DFT results

Task: estimate the r²SCAN+rVV10 result for the reaction O-[C4H12NSi]* + AlMe3 → O-AlMe2* + [C4H12NSi]Me (AlMe3 = trimethylaluminium) at a full inhibitor layer of bis(dimethylamino)dimethylsilane (bound by SiMe2(NMe2)2 + H* → SiC4H12N* + C2H7N; 2.1 per nm²) on a-SiO<sub>2</sub> with a surface OH coverage of 4.1 per nm² (1.45 nm² supercell) (remark: not checked against measurements; one patch of a glass that a learned potential made; the slab has a lower form).
Answer: E<sub>TS</sub> relative to the separated reactants 0.64 eV, activation energy E<sub>a</sub> referenced to the adsorbed state 1.93 eV and reaction energy to the adsorbed products, relative to the separated reactants -1.52 eV

Task: estimate the r²SCAN+rVV10 result for the reaction HfCp(NMe2)3 → C11H22HfN3* + H* (by C-H scission; HfCp(NMe2)3 = (cyclopentadienyl)tris(dimethylamido)hafnium) at a full inhibitor layer of butylamine (bound by BuNH2 → C4H10N* + ½ H2; 6.1 per nm²) on clean Cu(111) surface (1.48 nm² supercell) (remark: not checked against measurements; a surface atom is drawn up, over an unknown barrier; from a constrained structure, not a true saddle).
Answer: E<sub>TS</sub> relative to the separated reactants 4.06 eV, activation energy E<sub>a</sub> referenced to the adsorbed state 4.54 eV and transition-state destabilization by the inhibitor (positive if raised), inhibited minus uninhibited surface at their respective best sites 4.71 eV

Q: What does rev-vdW-DF2//r²SCAN+rVV10 give for the reaction Ru(EtCp)* + H2 → RuH(EtCp)* + H* (with that H on an atom that held the fragment) on amorphous TiO2 with 4.1 OH per nm², carrying the product of O-H* + Ru(EtCp)2 → O-Ru(EtCp)* + EtCpH (1.46 nm² cell) (remark: not checked against measurements; one patch of a glass that a learned potential made)?
A: The E<sub>TS</sub> relative to the separated reactants is 0.38 eV and the reaction energy to the adsorbed products, relative to the separated reactants is -0.51 eV.

Q: What does optB88-vdW//r²SCAN+rVV10 give for the reaction Zr(NMe2)4 → ZrC8H24N4(H)* (in which the surface's O-H bond parts, with what it took from the surface in brackets; Zr(NMe2)4 = tetrakis(dimethylamido)zirconium) on amorphous HfO2 with 6.7 OH per nm² (1.19 nm² cell) (remark: r2SCAN+rVV10 missed its lab check on barriers; from a constrained structure, not a true saddle; one patch of a glass that a learned potential made)?
A: The E<sub>TS</sub> relative to the separated reactants is -2.28 eV.

Task: estimate the optB88-vdW//r²SCAN+rVV10 result for the reaction MoO2Cl2 → MoOCl2* + O* at a full inhibitor layer of butylamine (bound by BuNH2 → C4H10N* + ½ H2; 5.9 per nm²), less one molecule per cell, on clean Mo(110) surface (1.54 nm² supercell) (remark: not checked against measurements; the top may be a constrained point on the way into the layer).
Answer: E<sub>TS</sub> relative to the separated reactants -0.81 eV and transition-state destabilization by the inhibitor (positive if raised), inhibited minus uninhibited surface at their respective best sites 3.82 eV

Task: estimate the r²SCAN+rVV10 result for the reaction Hf(NMe2)4 → Hf(NMe2)3* + NMe2* (Hf(NMe2)4 = tetrakis(dimethylamido)hafnium) at a full inhibitor layer of pyridine (bound by pyridine → C5H4N* + ½ H2; 4.7 per nm²), less one molecule per cell, on clean W(110) surface (1.48 nm² supercell) (remark: not checked against measurements; the inhibitors move aside, over an unknown barrier).
Answer: E<sub>TS</sub> relative to the separated reactants 1.47 eV, activation energy E<sub>a</sub> referenced to the adsorbed state 2.62 eV, transition-state destabilization by the inhibitor (positive if raised), inhibited minus uninhibited surface at their respective best sites 5.05 eV and reaction energy to the adsorbed products, relative to the separated reactants 0.17 eV

Task: estimate the r²SCAN+rVV10 result for the reaction Ru(tmm)(CO)3 → Ru(tmm)(CO)2* + CO* (Ru(tmm)(CO)3 = tricarbonyl(trimethylenemethane)ruthenium) at a full inhibitor layer of trimethoxy(propyl)silane (bound by Si(nPr)(OMe)3 → SiC6H15O3* + ½ H2; 1.9 per nm²) on clean Ru(0001) surface (1.57 nm² supercell) (remark: not checked against measurements; the inhibitors move aside, over an unknown barrier; the top may be a constrained point on the way into the layer).
Answer: E<sub>TS</sub> relative to the separated reactants 0.54 eV and transition-state destabilization by the inhibitor (positive if raised), inhibited minus uninhibited surface at their respective best sites 4.48 eV

Task: estimate the RPBE//r²SCAN+rVV10 result for the ligand transfer O* + NbF5 → O-NbF4* + F*, which hands F to a top Cu atom (originally bonded to 1 O) on bare Cu2O(111) (1.24 nm² cell) (remark: not checked against measurements; a higher saddle may lie on the way; a lower path may exist; a spin crossing wasn't calculated; much of the barrier may be the way back from a partly reacted state).
Answer: transition state energy with respect to the separated reactants 0.07 eV and activation energy of the reverse reaction -0.01 eV

Task: estimate the r²SCAN+rVV10 result for the reaction O-[C3H9Si]* + Ru(EtCp)2 → O-Ru(EtCp)* + [C3H9Si]EtCp (Ru(EtCp)2 = bis(ethylcyclopentadienyl)ruthenium) at a full inhibitor layer of (dimethylamino)trimethylsilane (bound by SiMe3(NMe2) + H* → SiC3H9* + C2H7N; 2.7 per nm²), less one molecule per cell, on amorphous Al2O3 with 7.2 OH per nm² (1.11 nm² cell) (remark: not checked against measurements; one patch of a glass that a learned potential made; the slab has a lower form).
Answer: E<sub>TS</sub> relative to the separated reactants 2.74 eV, activation energy E<sub>a</sub> referenced to the adsorbed state 3.66 eV, reaction energy to the adsorbed products, relative to the separated reactants 2.56 eV and ΔE<sub>r</sub> for non-interacting reactants going to non-interacting products 3.58 eV

Q: What does HSE06-D3(BJ)//r²SCAN+rVV10 give for the reaction SiH2(g) + H* → SiH3* (insertion in a surface bond) at a surface C atom on H-covered 4H-SiC(000-1) (0.98 nm² cell) (remark: not checked against measurements; a structure isn't fully relaxed)?
A: The E<sub>TS</sub> relative to separated reactants is -0.06 eV.

Task: estimate the rev-vdW-DF2//r²SCAN+rVV10 result for the reaction O-[C3H9Si]* + Ru(EtCp)2 → O-Ru(EtCp)* + [C3H9Si]EtCp (Ru(EtCp)2 = bis(ethylcyclopentadienyl)ruthenium) at a full inhibitor layer of (dimethylamino)trimethylsilane (bound by SiMe3(NMe2) + H* → SiC3H9* + C2H7N; 3.9 per nm²) on a-Ta<sub>2</sub>O<sub>5</sub> with a surface OH coverage of 4.7 per nm² (1.27 nm² supercell) (remark: not checked against measurements; from a constrained structure, not a true saddle; one patch of a glass that a learned potential made; the slab has a lower form).
Answer: E<sub>TS</sub> relative to the separated reactants 5.85 eV

Task: estimate the r²SCAN+rVV10 result for the reaction PH3(g) → PH2* + H* (dissociative adsorption) at the two atoms of one dimer (bare Ge and bare Ge) on clean (2×1)-reconstructed Si<sub>0.75</sub>Ge<sub>0.25</sub>(001) under −1.0% epitaxial strain, matched to Si (2.36 nm² surface cell) (remark: this method missed its lab check on barriers; one random arrangement of the alloy).
Answer: E<sub>TS</sub> relative to separated reactants -0.18 eV and activation energy of the reverse reaction 1.42 eV

Q: What does r²SCAN+rVV10 give for the reaction Mg-O + H2O → Mg-OH + H-O of one molecule with one Mg-O bond in a-CaMgSi<sub>2</sub>O<sub>6</sub> (3-bond average, typical sites) (remark: barely checked against measurements; a learned potential made the glass; probably about 0.2 eV too low, to judge by coupled cluster on molecules; the search is unsure in glasses with a metal; at some sites the attacked bond doesn't fully break)?
A: The TS energy (relative to the isolated molecule and bare glass) is 0.78 eV.

Q: What does r²SCAN+rVV10 give for the reaction Ru(chd)(CO)3 → Ru(chd)(CO)2* + CO* (Ru(chd)(CO)3 = tricarbonyl(1,3-cyclohexadiene)ruthenium) at a full inhibitor layer of butylphosphonic acid (bound by BuPO3H2 → PC4H10O3* + ½ H2; 5.6 per nm²), less one molecule per cell, on bare TiN(100) (1.78 nm² cell) (remark: not checked against measurements; from a constrained structure, not a true saddle)?
A: The E<sub>TS</sub> relative to the separated reactants is 3.65 eV, the activation energy E<sub>a</sub> referenced to the adsorbed state is 4.23 eV and the transition-state destabilization by the inhibitor (positive if raised), inhibited minus uninhibited surface at their respective best sites is 4.57 eV.

Task: estimate the r²SCAN on r²SCAN+rVV10 geometries result for the reaction Si-O + HF → Si-F + H-O of one molecule with one Si-O bond in amorphous silicon oxycarbide with 9% C and no H (modelled as Si42C10O64) (at one 1.63 Å bond picked as typical, with the attacked Si bonded to 4 O, and the leaving O to 2 Si at an angle of 134° to the bond) (remark: barely checked against measurements; the glass is a bond-switching model; probably about 0.2 eV too low, to judge by coupled cluster on molecules; the attacked bond doesn't fully break).
Answer: TS energy (relative to the isolated molecule and bare glass) 0.88 eV and activation energy relative to the molecule's lowest-energy state next to the bond 1.14 eV

Task: estimate the r²SCAN+rVV10 result for the reaction hexyne → C6H10* (in which the surface's Si-N bond parts; hexyne = 3-hexyne) on a-Si<sub>3</sub>N<sub>4</sub> surface bearing 4.3 NH<sub>2</sub> groups and 4.3 NH groups per nm² (1.16 nm² supercell) (remark: this method missed its lab check on barriers; its edge-sharing tetrahedra may be unusually reactive; one patch of a glass that a learned potential made; the reference surface relaxed to a lower form; the slab has a lower form; the surface rearranged as it relaxed).
Answer: E<sub>TS</sub> relative to the separated reactants 1.26 eV

Q: What does rev-vdW-DF2//r²SCAN+rVV10 give for the reaction MoCl5 → MoCl4* + Cl* at a full inhibitor layer of trimethoxy(propyl)silane (bound by Si(nPr)(OMe)3 + H* → SiC5H13O2* + CH4O; 2.3 per nm²) on hydroxylated m-ZrO<sub>2</sub>(-111) with 4.5 bridging OH/nm² (1.33 nm² supercell) (remark: not checked against measurements; a higher saddle may lie on the way; from a constrained structure, not a true saddle)?
A: The E<sub>TS</sub> relative to the separated reactants is 2.53 eV, the activation energy E<sub>a</sub> referenced to the adsorbed state is 2.93 eV and the transition-state destabilization by the inhibitor (positive if raised), inhibited minus uninhibited surface at their respective best sites is 5.01 eV.

Q: What does HSE06-D3(BJ)//r²SCAN+rVV10 give for the ligand transfer Cl* + Zn(C2H5)2 → C2H5* + ZnCl(C2H5), which hands C2H5 to a top Cu atom (originally bonded to 4 Cl) on CuCl<sub>2</sub>(001) facet (1.67 nm² surface cell) (remark: r2SCAN+rVV10 missed its lab check on barriers; a barrierless path may exist; a higher saddle may lie on the way; a lower magnetic state may exist; a spin crossing wasn't calculated)?
A: The transition state energy with respect to the separated reactants is 0.40 eV.

Task: estimate the HSE06-D3(BJ)//r²SCAN+rVV10 result for the reaction [C5H7O2]* + Ru(EtCp)2 → EtCp* + [C5H7O2]Ru(EtCp)* (Ru(EtCp)2 = bis(ethylcyclopentadienyl)ruthenium) at a full inhibitor layer of acetylacetone (enol) (bound by Hacac + OH* → C5H7O2* + H2O; 2.8 per nm²) on wz-CoO(0001) with 5.7 bridging OH nm⁻², as a model of the native oxide on cobalt (1.40 nm² supercell) (remark: not checked against measurements; a structure isn't fully relaxed; from a constrained structure, not a true saddle).
Answer: E<sub>TS</sub> relative to the separated reactants 6.42 eV and activation energy E<sub>a</sub> referenced to the adsorbed state 7.17 eV

Q: What does r²SCAN on r²SCAN+rVV10 geometries give for the reaction Si-N + NH3 → Si-NH2 + H-N of one molecule with one Si-N bond in a-Hf<sub>2</sub>Si<sub>2</sub>O<sub>5</sub>N<sub>2</sub> (one representative scissile bond of 1.72 Å making angles of 109° and 128° at N, first shells: 2 O and 2 N around the attacked Si, 3 Si around the leaving N) (remark: barely checked against measurements; a learned potential made the glass; other bonds change too; probably about 0.2 eV too low, to judge by coupled cluster on molecules; the search is unsure in glasses with a metal; the attacked bond doesn't fully break)?
A: The TS energy (relative to the isolated molecule and bare glass) is 2.45 eV and the activation energy relative to the molecule's lowest-energy state next to the bond is 1.84 eV.

Q: What does r²SCAN+rVV10 give for the reaction B-O + HF → B-F + H-O of one molecule with one B-O bond in BPSG with an atomic ratio B:P:Si = 3:2:14 (modeled as Si<sub>28</sub>B<sub>6</sub>P<sub>4</sub>O<sub>75</sub>) (lowest obtained in a survey of bonds of the same type) (remark: barely checked against measurements; the glass is a bond-switching model; probably about 0.2 eV too low, to judge by coupled cluster on molecules; the molecule may have easier ways to react; the attacked bond doesn't fully break)?
A: The TS energy (relative to the isolated molecule and bare glass) is 0.51 eV.

Q: What does PBE0-D3(BJ) on r²SCAN+rVV10 geometries give for the reaction Al-O + H2O → Al-OH + H-O of one molecule with one Al-O bond in a-Zr<sub>2</sub>Al<sub>2</sub>O<sub>7</sub> (for cleavage of one typical 2.08 Å bond between the Al under attack (bound to 5 O) and the departing O (bound to 2 Al and 2 Zr, at 91°, 94° and 109° to that bond)) (remark: barely checked against measurements; a learned potential made the glass; other bonds change too; probably about 0.2 eV too low, to judge by coupled cluster on molecules; the search is unsure in glasses with a metal)?
A: The TS energy (relative to the isolated molecule and bare glass) is 1.56 eV and the activation energy relative to the molecule's lowest-energy state next to the bond is 0.62 eV.